With HSE06+SOC, we obtain for electrons in Ba2CdUO6 (Fm-3m) (remark: The electrons are so heavy that they may hop rather than move in bands, which the calculation assumes) a Seebeck coefficient at 900 K (doping 1e+18 per cm³) of -815 μV/K, a Seebeck coefficient at 900 K (doping 1e+19 per cm³) of -620 μV/K, a Seebeck coefficient at 900 K (doping 1e+20 per cm³) of -421 μV/K and a Seebeck coefficient at 900 K (doping 1e+21 per cm³) of -217 μV/K.

With HSE06+SOC, we obtain for CB electrons in Zr₃O₃N₂ (Cmcm) a Seebeck coefficient at 900 K (doping 1e+18 per cm³) of -711 μV/K, a Seebeck coefficient at 900 K (doping 1e+19 per cm³) of -513 μV/K, a Seebeck coefficient at 900 K (doping 1e+20 per cm³) of -317 μV/K and a Seebeck coefficient at 900 K (doping 1e+21 per cm³) of -134 μV/K.

Calculations on electrons in Cu2ZnSnTeSe3 (Cm) with r2SCAN+SOC (remark: The undoped crystal's own electrons and holes change the coefficient by 10 μV/K or more up to 10¹⁹ per cm³ at 300 K, up to 10¹⁹ at 600 K and up to 10²⁰ at 900 K, and the second set's often at heavier doping and lower temperature too. Those values hang on the overlap, and on giving electrons and holes the same relaxation time. r2SCAN can close a real gap. HSE06 gives these bands a gap of 0.48 eV) yield a Seebeck coefficient at 900 K (doping 1e+18 per cm³) of -40 μV/K, a Seebeck coefficient at 900 K (doping 1e+19 per cm³) of -53 μV/K and a Seebeck coefficient at 900 K (doping 1e+20 per cm³) of -117 μV/K.

Calculations on electrons in Sr4SnSe5 (I4) with HSE06+SOC yield a Seebeck coefficient at 900 K (doping 1e+18 per cm³) of -690 μV/K, a Seebeck coefficient at 900 K (doping 1e+19 per cm³) of -492 μV/K, a Seebeck coefficient at 900 K (doping 1e+20 per cm³) of -293 μV/K and a Seebeck coefficient at 900 K (doping 1e+21 per cm³) of -92 μV/K.